{"compound": "wolframite nickel tungstate", "system": "Au(Ni), site fraction 1/4", "method": "DFT-HSE06", "remark": "not the ground state; doubtful", "calculated largest gap near EF [eV]": 1.254, "observed": "undoped NiWO4 (wolframite, P2/c): band gap 2.97 eV"}
{"compound": "5H-AlCaSi", "space_group": "P-6m2", "system": "Zr(Ca) (site 3 of 3), site fraction 1/15", "method": "DFT-PBEsol", "average DOS within approximately ±0.4 eV of the Fermi level [states/eV per atom]": 0.326}
{"compound": "zinc-blende GaAs", "space_group": "F-43m", "system": "Na substituting for Ga, 1 in 16", "method": "DFT-HSE06", "remark": "doubtful", "cell spin magnetic moment [Bohr magnetons]": 0.250, "largest local magnetic moment (spin contribution) [Bohr magnetons]": 0.020}
{"compound": "Cd2S2TeZn", "space_group": "P3m1", "method": "DFT-PBEsol", "formation energy [eV atom⁻¹]": -0.56}
{"compound": "LiInTe2 (lithium indium telluride)", "space_group": "Pnnm", "method": "DFT-PBEsol", "mean atomic volume [Å³ per atom]": 26.6}
{"compound": "KRhSe2 (11-20)", "space_group": "P-3m1", "system": "d_slab = 9.6 Å", "method": "DFT-HSE06", "surface formation energy [J m⁻²]": 0.67}
{"compound": "CKNS (010)", "space_group": "Pbcm", "system": "d_slab = 13.1 Å", "method": "HSE06@PBE", "ionization energy [eV]": 6.64}
{"compound": "CoY2Zn", "space_group": "Fm-3m", "system": "Co(Zn)^{×}, 32 atoms/cell", "method": "DFT-PBEsol", "average DOS within approximately ±0.4 eV of the Fermi level [states/eV per atom]": 0.747, "spin polarization ratio near the Fermi energy [%]": -3.82, "cell spin magnetic moment [Bohr magnetons]": 2.716, "largest local magnetic moment (spin contribution) [Bohr magnetons]": 0.723}
{"compound": "Ag5Pt", "space_group": "P-62m", "method": "PET-OMAD-S (machine-learned potential)", "lowest zone-center optical phonon frequency (negative if imaginary) [cm⁻¹]": 73.85}
{"compound": "CaS2Sr", "space_group": "I4_1/amd", "method": "DFT-HSE06", "theoretical density [g/cm3]": 3.133, "mean distance to the closest neighbouring atom [angstrom]": 2.874, "lattice constant a [angstrom]": 5.891, "c-axis length [angstrom]": 11.72, "average bond length from S to its 6 closest atoms [angstrom]": 2.941}
{"compound": "AsCuOSr2", "space_group": "P2_1/m", "method": "r2SCAN+rVV10", "calculated VBM–CBM gap [eV]": 0.84}
{"compound": "Sc2Zn", "space_group": "Pnma", "system": "(100) surface, 6.1 Å film", "method": "DFT-r2SCAN", "surface formation energy [J m⁻²]": 1.60}
{"compound": "Pd5TaZn4 (110)", "space_group": "P4/mmm", "system": "d_slab = 8.0 Å", "method": "DFT-PBEsol", "work function [eV]": 4.56}
{"compound": "CsScCdBr6", "space_group": "P312", "system": "(11-20) surface, 10.5 Å film", "method": "HISS", "remark": "doubtful: it includes the strain energy of another functional's geometry", "surface formation energy [J m⁻²]": 0.15}
{"compound": "N6TaTi5 (010)", "space_group": "C2/m", "system": "d_slab = 4.5 Å", "method": "DFT-PBEsol", "average DOS within approximately ±0.2 eV of the Fermi level [states/eV per atom]": 0.601}
{"compound": "AsIn3N2", "space_group": "P3m1", "system": "P(As) (site 2 of 2), site fraction 1/6", "method": "DFT-r2SCAN", "energy of substitution [eV]": -0.26}
{"compound": "Ge8Sn4SeSTe10", "space_group": "Cm", "method": "HISS", "remark": "doubtful: it includes the strain energy of another functional's geometry", "ΔH_mix relative to Ge4Sn2SeTe5 (P3m1) and Ge4Sn2STe5 (P3m1) [meV/atom]": -0.362}
{"compound": "SiO2", "space_group": "P212121", "system": "Be substituting for Si (site 2 of 2), 12.5% Be", "method": "DFT-PBEsol", "remark": "doubtful: it relaxed to a cell whose proportions differ from the given one's by over 8%", "cell spin magnetic moment [Bohr magnetons]": 2, "largest local magnetic moment (spin contribution) [Bohr magnetons]": 0.399}
{"compound": "CuMgSi", "space_group": "P31m", "system": "V(Mg)^{×}, 27 atoms/cell", "method": "DFT-r2SCAN", "average nearest-neighbor outward relaxation at the defect site [angstrom]": -0.046, "maximum displacement of a host atom from its unrelaxed position [angstrom]": 0.288}
{"compound": "AgCu2I4", "space_group": "P-42m", "system": "Zn(Cu), site fraction 1/8", "method": "DFT-r2SCAN", "average DOS within approximately ±0.4 eV of the Fermi level [states/eV per atom]": 0.694}
{"compound": "AsPdY", "system": "(100) slab, approximately 14 Å thick, indexed in the ordered unit cell, with Tb on the outermost Y sites", "method": "DFT-PBEsol", "average DOS within approximately ±0.2 eV of the Fermi level [states/eV per atom]": 0.762, "spin polarization ratio near the Fermi energy [%]": -74.61, "largest local magnetic moment (spin contribution) [Bohr magnetons]": 5.691}
{"compound": "AlBIn2Sb4", "space_group": "Pmm2", "system": "Ga(B), site fraction 1/4", "method": "LC-ωPBE+SOC", "calculated largest gap near EF [eV]": 4.455, "calculated energy gap between occupied and unoccupied states [eV]": 4.455}
{"compound": "CdCl6KSb (11-20)", "space_group": "P312", "system": "d_slab = 10.3 Å", "method": "DFT-r2SCAN", "mean distance to the closest neighbouring atom [angstrom]": 2.557, "z_max − z_min of the slab's atomic positions [angstrom]": 10.41, "shortest interatomic distance [angstrom]": 2.396}
{"compound": "NbSbTa2", "space_group": "P4_2/mmc", "system": "V(Sb)^{×}, 32 atoms/cell", "method": "DFT-r2SCAN", "average DOS within approximately ±0.4 eV of the Fermi level [states/eV per atom]": 0.789}
{"compound": "Na6OTe2", "space_group": "P-3m1", "system": "V(Te)^{×}, 27 atoms/cell", "method": "DD-r2SCANH", "calculated largest gap near EF [eV]": 1.597, "calculated energy gap between occupied and unoccupied states [eV]": 1.132}
{"compound": "As2HgK2Na2 (11-20)", "space_group": "R-3m", "system": "d_slab = 10.6 Å", "method": "DFT (LDA)", "calculated VBM–CBM gap [eV]": 0.48}
{"compound": "C2HfW2", "space_group": "R-3m", "system": "W(Hf)^{×}, 35 atoms/cell", "method": "DFT-r2SCAN", "average DOS within approximately ±0.4 eV of the Fermi level [states/eV per atom]": 0.417}
{"compound": "MgAu5Al", "space_group": "P4/mmm", "system": "neutral Au vacancy (11-fold site), 28-atom cell, from the pure elements", "method": "OFR2", "remark": "doubtful: it includes the strain energy of another functional's geometry", "energy of formation [eV]": 1.00}
{"compound": "CaCu2Zn2 (100)", "space_group": "I4/mmm", "system": "d_slab = 8.2 Å", "method": "BLYP", "average DOS within approximately ±0.2 eV of the Fermi level [states/eV per atom]": 0.449}
{"compound": "CsCl2", "space_group": "C2/m", "method": "DFT-r2SCAN", "remark": "doubtful: it includes the strain energy of another functional's geometry", "formation energy [eV atom⁻¹]": -1.57}
{"compound": "In2Pd2RhSnY3 (010)", "space_group": "Amm2", "system": "d_slab = 13.2 Å", "method": "DFT-r2SCAN", "work function [eV]": 3.55}
{"compound": "S3Se3TiZr2", "space_group": "Cm", "system": "two-dimensional crystal, 2L", "method": "HSEsol", "electron affinity (EA) [eV]": 5.36}